Computed values

Calculations on CdTiO3 (space group R3c, no. 161) (gap: HSE06, wavelength: 589, thickness: 500) with r²SCAN with independent particles and HSE06's gap, at long wavelengths yield a zero-frequency IPA refractive index n(0) of 2.28 and a static birefringence Δn (IPA) of 0.116. With r²SCAN+rVV10 with independent particles and HSE06's gap, at long wavelengths, we obtain for vacancy-ordered double perovskite Rb2HfBr6 (gap: HSE06, wavelength: 589, thickness: 500) a zero-frequency IPA refractive index n(0) of 1.88 and a static birefringence Δn (IPA) of 0.000. With r²SCAN with independent particles and HSE06's gap, at long wavelengths, we obtain for Rb2WNF5 (space group I4mm) (gap: HSE06, wavelength: 589, thickness: 500) a zero-frequency IPA refractive index n(0) of 1.56 and a static birefringence Δn (IPA) of 0.179. With r²SCAN+rVV10 with independent particles and HSE06's gap, at long wavelengths, we obtain for RbLu2F7 (space group Pmmn, no. 59) (gap: HSE06, wavelength: 589, thickness: 500) a zero-frequency IPA refractive index n(0) of 1.59 and a static birefringence Δn (IPA) of 0.029. With r²SCAN with independent particles and HSE06's gap, at long wavelengths, we obtain for NaZnP (space group P4/nmm) (gap: HSE06, wavelength: 589, thickness: 500) a zero-frequency IPA refractive index n(0) of 2.80 and a static birefringence Δn (IPA) of 0.158. Calculations on KTl2Ag3S3 (space group R-3c, no. 167) (gap: HSE06, wavelength: 2000, thickness: 500) with r²SCAN+rVV10 with independent particles and HSE06's gap, at long wavelengths yield a zero-frequency IPA refractive index n(0) of 2.86 and a static birefringence Δn (IPA) of 0.197. With r²SCAN+rVV10 with independent particles and HSE06's gap, at long wavelengths, we obtain for Zr4Se9S3 (space group Pm, no. 6) (gap: HSE06, wavelength: 589, thickness: 500) a zero-frequency IPA refractive index n(0) of 3.06 and a static birefringence Δn (IPA) of 0.661. Calculations on Li4ZrTiO6 (space group C2, no. 5) (gap: G0W0, wavelength: 589, thickness: 500) with r²SCAN with independent particles and G0W0's gap, at long wavelengths yield a zero-frequency IPA refractive index n(0) of 1.96 and a static birefringence Δn (IPA) of 0.077. Calculations on BaYCuSe3 (space group Cmcm, no. 63) (gap: HSE06, wavelength: 589, thickness: 500) with r²SCAN with independent particles and HSE06's gap, at long wavelengths yield a zero-frequency IPA refractive index n(0) of 2.53 and a static birefringence Δn (IPA) of 0.077. Calculations on La2SeS2 (space group Pnma, no. 62) (gap: G0W0, wavelength: 589, thickness: 500) with r²SCAN with independent particles and G0W0's gap, at long wavelengths yield a zero-frequency IPA refractive index n(0) of 2.58 and a static birefringence Δn (IPA) of 0.034. Calculations on LiCaP (space group P4/nmm) (gap: own, wavelength: 589, thickness: 500) with r²SCAN with independent particles and LAK's gap, at long wavelengths yield a zero-frequency IPA refractive index n(0) of 2.71 and a static birefringence Δn (IPA) of 0.002. Experiment gives KReO4 (I41/a) a refractive index of 1.643 (tetragonal, at 589 nm). Calculations on scheelite-type KReO4 (gap: HSE06, wavelength: 589, thickness: 500) with r²SCAN with independent particles and HSE06's gap, at long wavelengths yield a zero-frequency IPA refractive index n(0) of 1.83 and a static birefringence Δn (IPA) of 0.004.